Calculated properties

WC predicts that Pt at the Pd position in L12 PdCu3 (space group #221) (1 in 8) (remark: doubtful: it includes the strain energy of another functional's geometry) has a substitution energy E_sub of -0.2 eV.

GW (G0W0@PBE) gives Al3GaTe2SeS (space group P3m1) a theoretical bandgap energy of 1.4 eV.

PET-OMat-S (machine-learned potential) gives LaIrGe3 (space group #107) an atomic volume of 20 Å³ per atom.

GGA-PBE predicts that the (11-20) surface of FeSb (space group P63/mmc) (6.0 Å film) has a mean NN distance of 2.555 Å, a film thickness (nucleus to nucleus) of 4.058 Å and a shortest nearest-neighbor distance of 2.504 Å.

r²SCAN predicts that W at the Hf position in Ti2HfCN2 (space group #156) (1 in 4) has an electronic DOS in a window of about ±0.4 eV centered on the Fermi energy of 0.359 states/eV per atom.

GGA-PBE gives an isolated sheet of gallium selenide (GaSe) a cell parameter a of 3.819 Å, a mean NN distance of 2.489 Å, a thickness between the outermost atoms of 4.838 Å and an average distance from Se to its 3 nearest neighbors of 2.501 Å.

GGA-PBEsol predicts that N at the O position (site 2 of 8) in HfTi3O8 (space group #8) (4.17% N) has a cell parameter a of 12.56 Å, a b of 3.834 Å, a c of 8.744 Å, an average distance from the dopant site to its 2 nearest neighbors of 1.920 Å and a ΔV_atom/V_atom of 0.409 %.

LDA predicts that SiGe3N4O2 (space group #1) has a theoretical bandgap energy of 3.8 eV.

PET-OMat-S (machine-learned potential) gives WSiC2(11-20) surface (space group #156) (9.3 Å film) a surface energy σ of 1.8 J/m2.

GGA-PBE gives the (11-20) surface of indium bismuthide (InBi) (space group #194) (4.3 Å film) a surface energy σ of 0.2 J/m2.

LDA gives WMoS3Se (space group #6) (remark: doubtful: it includes the strain energy of another functional's geometry) a formation enthalpy of -1.0 eV atom⁻¹.

SevenNet-0 (machine-learned potential) predicts that CrPAs(100) surface (space group #12) (7.3 Å film) has a surface energy σ of 1.0 J/m2.

r2SCAN+rVV10 gives Ge2Sb2S5 (space group #164) a formation enthalpy of -0.3 eV atom⁻¹.

GGA-PBEsol predicts that Zn at the Cd position in cadmium metastannate (CdSnO3) (space group #12) (1 in 6) has a cell parameter a of 11.85 Å, a b of 3.246 Å, a c of 7.377 Å, an average distance from the dopant site to its 4 nearest neighbors of 1.990 Å and a ΔV_atom/V_atom of -1.263 %.

r²SCAN gives SnSeS(110) surface (space group #74) (13.3 Å film) an ionization potential (IP) of 6.0 eV.

LDA predicts that a sheet of AgSb2AlSe5 (space group P3m1) (1 layer) has a theoretical bandgap energy of 0.0 eV.